Simulation summary

We ran RPBE//PBE0-D3(BJ) on the gas-phase reaction Al(C2H5)2I → AlH(C2H5)I + C2H4 (remark: the same calculation in ωB97M-V missed its lab check) and found that its enthalpy of reaction at 298 K is 101.8 kJ/mol.
When the gas-phase reaction WCl5 → WCl4 + Cl is calculated with r2SCAN-D4//PBE0-D3(BJ) (remark: spin-orbit coupling is treated only roughly), the enthalpy of reaction at 298 K is 281.3 kJ/mol.
We ran ωB97M-V//ωB97X-D3(BJ) on the gas-phase ligand-exchange reaction SiBr4 + AlH3 → SiHBr3 + AlH2Br (remark: not checked against measurements) and found that its ΔH_rxn at 298 K is -81.3 kJ/mol, its Gibbs free energy change for the reaction at 100 °C and 1 bar is -93.0 kJ/mol, its Gibbs free energy change for the reaction at 200 °C and 1 bar is -96.5 kJ/mol, its Gibbs free energy change for the reaction at 300 °C and 1 bar is -99.9 kJ/mol and its Gibbs free energy change for the reaction at 400 °C and 1 bar is -103.3 kJ/mol.
When the gas-phase reaction IrI3 + SiH4 → IrHI2 + SiH3I is calculated with PBE0-D3(BJ) (remark: not checked against measurements; a ground state's spin is unsure), the enthalpy of reaction at 298 K is -37.4 kJ/mol and the reaction entropy at a temperature of 298 K and a pressure of 1 bar is 19 J/(mol K).
When the gas-phase reaction Ga(tBu)3 + H2O → Ga(tBu)2(OH) + isobutane is calculated with CCSD(T)//PBE0-D3(BJ) (remark: not checked against measurements), the enthalpy of reaction at 298 K is -105.2 kJ/mol.
When the gas-phase oxidative addition Rh(hfac)(CO)2 + H2 → RhH2(hfac)(CO)2 (hfac: hexafluoroacetylacetonate) is calculated with PW6B95-D3(BJ)//ωB97X-D3(BJ) (remark: the same calculation in ωB97M-V missed its lab check on transition metals' reaction enthalpies), the ΔH_rxn at 298 K is 56.0 kJ/mol.
We ran ωB97M-V//ωB97X-D3(BJ) on the abstraction WCl6(g) + CH3(g) → WCl5(g) + CH3Cl(g) (remark: this method missed its lab check on transition metals' reaction enthalpies; strong spin-orbit coupling is left out) and found that its ΔH_rxn at 298 K is -163.9 kJ/mol, its Gibbs free energy change for the reaction at 100 °C and 1 bar is -175.0 kJ/mol, its Gibbs free energy change for the reaction at 200 °C and 1 bar is -177.3 kJ/mol, its Gibbs free energy change for the reaction at 300 °C and 1 bar is -179.3 kJ/mol and its Gibbs free energy change for the reaction at 400 °C and 1 bar is -181.1 kJ/mol.
We ran optB88-vdW//PBE0-D3(BJ) on the gas-phase reaction Ru(CH2CHCH2)2(cod) → Ru(cod) + CH2CHCH2CH2CHCH2 (cod: 1,5-cyclooctadiene) (remark: not checked against measurements) and found that its enthalpy of reaction at 298 K is 280.4 kJ/mol.
When the gas-phase protolysis Al(N(CH3)2)3 + CH3OH → Al(N(CH3)2)2(CH3O) + HN(CH3)2 is calculated with r2SCAN-D4//ωB97X-D3(BJ), the ΔH_rxn at 298 K is -49.2 kJ/mol.
We ran CCSD(T)//ωB97X-D3(BJ) on the gas-phase oxidative addition RhCp + HCl → RhHCpCl (remark: the same calculation in ωB97M-V missed its lab check on transition metals' reaction enthalpies) and found that its ΔH_rxn at 298 K is -207.0 kJ/mol.
When the gas-phase ligand-exchange reaction MoF5 + SiH2Cl2 → MoClF4 + SiH2ClF is calculated with CCSD(T)//ωB97X-D3(BJ) (remark: not checked against measurements), the ΔH_rxn at 298 K is -55.4 kJ/mol.
When the gas-phase reaction RuCp(dmpd) + NH3 → Ru(dmpd)(NH2) + CpH (dmpd: 2,4-dimethylpentadienyl) is calculated with PBE0-D3(BJ) (remark: not checked against measurements), the enthalpy of reaction at 298 K is 233.0 kJ/mol and the reaction entropy at a temperature of 298 K and a pressure of 1 bar is 39 J/(mol K).
We ran PBE0-D3(BJ) on the gas-phase reaction SnH3(OiPr) → SnH4 + Me2CO (remark: not checked against measurements) and found that its enthalpy of reaction at 298 K is 61.5 kJ/mol and its reaction entropy at a temperature of 298 K and a pressure of 1 bar is 145 J/(mol K).
When oxygen atom transfer between CrO2Cl2 and CO to give CrOCl2 and CO2 in the gas phase is calculated with r2SCAN-D4//ωB97X-D3(BJ) (remark: the same calculation in ωB97M-V missed its lab check on transition metals' reaction enthalpies), the ΔH_rxn at 298 K is -128.4 kJ/mol.
We ran PW6B95-D3(BJ)//ωB97X-D3(BJ) on the gas-phase abstraction pathway from GeCl2 + H to GeCl + HCl and found that its ΔH_rxn at 298 K is -18.8 kJ/mol.
We ran ωB97M-V//ωB97X-D3(BJ) on the gas-phase abstraction pathway from CoCl2 + H to CoCl + HCl (remark: this method missed its lab check on transition metals' reaction enthalpies) and found that its ΔH_rxn at 298 K is -39.9 kJ/mol, its Gibbs free energy change for the reaction at 100 °C and 1 bar is -51.7 kJ/mol, its Gibbs free energy change for the reaction at 200 °C and 1 bar is -55.1 kJ/mol, its Gibbs free energy change for the reaction at 300 °C and 1 bar is -58.3 kJ/mol and its Gibbs free energy change for the reaction at 400 °C and 1 bar is -61.3 kJ/mol.
We ran r2SCAN-D4//PBE0-D3(BJ) on the gas-phase reaction In(OEt)3 + NH3 → In(NH2)(OEt)2 + EtOH (remark: not checked against measurements) and found that its enthalpy of reaction at 298 K is 21.9 kJ/mol.
We ran PW6B95-D3(BJ)//ωB97X-D3(BJ) on the gas-phase reaction Si(CH3)3(OCH3) + Si(NH2)(OSiH3)3 → Si(CH3)3(NH2) + Si(OCH3)(OSiH3)3 (second reactant: a molecular model of an amino group on oxide; surface modeled: silicon oxynitride) (remark: not checked against measurements) and found that its ΔH_rxn at 298 K is 3.0 kJ/mol.
We ran PW6B95-D3(BJ)//ωB97X-D3(BJ) on the gas-phase silylation reaction Ga(CH3)3 + SiH4 → Ga(SiH3)(CH3)2 + CH4 (remark: not checked against measurements) and found that its ΔH_rxn at 298 K is -30.1 kJ/mol.
When the gas-phase reaction Mo(NMe2)5 → MoH(NMe2)4 + MeN=CH2 is calculated with PBE0-D3(BJ) (remark: not checked against measurements), the enthalpy of reaction at 298 K is 130.3 kJ/mol and the reaction entropy at a temperature of 298 K and a pressure of 1 bar is 198 J/(mol K).
We ran ωB97M(2)//PBE0-D3(BJ) on the gas-phase reaction SiI2(CH3)2 → SiI2CH2 + CH4 (remark: not checked against measurements) and found that its enthalpy of reaction at 298 K is 240.2 kJ/mol.
When the gas-phase reaction MoO2Cl2 + SiH4 → MoO2HCl + SiH3Cl is calculated with ωB97M-V//PBE0-D3(BJ) (remark: not checked against measurements), the enthalpy of reaction at 298 K is 38.8 kJ/mol, the reaction Gibbs energy, Δ_rG, at T = 298 K and p = 1 bar is 32 kJ/mol, the reaction Gibbs energy, Δ_rG, at T = 500 K and p = 1 bar is 27 kJ/mol and the reaction Gibbs energy, Δ_rG, at T = 700 K and p = 1 bar is 22 kJ/mol.
We ran PW6B95-D3(BJ)//ωB97X-D3(BJ) on the gas-phase protolysis MoOF4 + N2H4 → MoO(NH2NH)F3 + HF (remark: the same calculation in ωB97M-V missed its lab check on transition metals' reaction enthalpies) and found that its ΔH_rxn at 298 K is -15.9 kJ/mol.
When the gas-phase reaction SiMeCl3 + HF → SiMeFCl2 + HCl is calculated with r2SCAN-D4//PBE0-D3(BJ), the enthalpy of reaction at 298 K is -52.2 kJ/mol.
We ran r2SCAN+rVV10//PBE0-D3(BJ) on the gas-phase reaction WF4 → WF3 + F and found that its enthalpy of reaction at 298 K is 528.2 kJ/mol.
When the gas-phase reaction AlI → Al + I is calculated with ωB97M(2)//PBE0-D3(BJ) (remark: not checked against measurements), the enthalpy of reaction at 298 K is 361.2 kJ/mol.
When the gas-phase reaction SbH2(OSiMe3) → SbH + SiMe3(OH) is calculated with ωB97M(2)//PBE0-D3(BJ) (remark: not checked against measurements), the enthalpy of reaction at 298 K is 107.6 kJ/mol.
When the gas-phase ligand exchange Ta(CH3)3Cl2 + Si2H6 → TaH(CH3)3Cl + SiH3SiH2Cl is calculated with PW6B95-D3(BJ)//ωB97X-D3(BJ) (remark: not checked against measurements), the ΔH_rxn at 298 K is 99.1 kJ/mol.
When the gas-phase reaction Hf(NiPr2)(OMe)3 → Hf(NHiPr)(OMe)3 + propene is calculated with CCSD(T)//PBE0-D3(BJ) (remark: not checked against measurements), the enthalpy of reaction at 298 K is 69.4 kJ/mol.
We ran PW6B95-D3(BJ)//ωB97X-D3(BJ) on the gas-phase silylation RuCl2(CO)3 + SiH4 → Ru(SiH3)Cl(CO)3 + HCl (remark: not checked against measurements) and found that its ΔH_rxn at 298 K is -34.3 kJ/mol.
We ran r2SCAN+rVV10//PBE0-D3(BJ) on the gas-phase reaction Zn(iPr-amd)(C2H5) → Zn(iPr-amd) + C2H5 (iPr-amd: N,N'-diisopropylacetamidinate) (remark: not checked against measurements) and found that its enthalpy of reaction at 298 K is 261.4 kJ/mol.
When the gas-phase reaction CH2CNH → CH2CN + H is calculated with ωB97M(2)//PBE0-D3(BJ), the enthalpy of reaction at 298 K is 292.4 kJ/mol.